Simulation summary

Calculations on Ba4Te2PS7 (P1) (small pair separation) with GGA-PBEsol yield a computed width of the largest electronic gap close to EF of 0.859 eV and a computed occupied-unoccupied gap of 0.859 eV. With PBEsol+D3(BJ), we obtain for the point defect Li_{Na} (site 2 of 2) in Na2CaSnBr6 (R3) (1 in every 6 substituted) a substitution energy of 0.02 eV. Calculations on a (001) slab of Zr2NiGe2 (C2/m) (t_film = 8.5 Å) with HSE (remark: doubtful: it includes the strain energy of another functional's geometry) yield a surface energy γ of 1.92 J/m^2. With HSE, we obtain for the point defect In_{Cd} in K2CdAsH (P21/m) (1 in every 8 substituted) (remark: doubtful: it includes the strain energy of another functional's geometry) a substitution energy of 0.98 eV. With MACE-MPA-0 (machine-learned potential), we obtain for the point defect Mg_{Al} in Ta2AlC MAX phase (P63/mmc) (1 in every 8 substituted) a substitution energy of 1.33 eV. Calculations on the point defect C_{i}^{0} in Ba2LaTi2O7 (I4/mmm) (simulation box of 24 atoms) with MVS yield an electronic density of states near the Fermi level (within about 0.4 eV) of 0.141 states/eV per atom. Calculations on Pd substituting for B in Mg3BN3 (P63/mmc) (1 in 8) with PBEsol+SOC yield a net spin magnetic moment per cell of 1 Bohr magnetons, a maximum site-projected spin moment of 0.432 Bohr magnetons and a largest orbital moment magnitude on any atom of 0.042 Bohr magnetons. Calculations on the point defect V_{Li}^{0} in LiCNS (Pnma) (32-atom supercell, referenced to the pure elements) with HSE (remark: doubtful: it includes the strain energy of another functional's geometry) yield a defect formation enthalpy ΔHf of 4.04 eV.